Computed values

* Au₂Ba (No. 191), (202̄1) face: DFT-r2SCAN E_vac − EF 3.23 eV
* AgLi₂TaTe₄ (No. 111): DFT-r2SCAN average volume per atom 35.2 Å³/atom
* Bi₃S₆Sc (No. 148): r2SCAN+rVV10 net magnetic moment μ 0.00 μB per atom
* BeLi₂Si₅ (No. 19): DFT-r2SCAN K0 73 GPa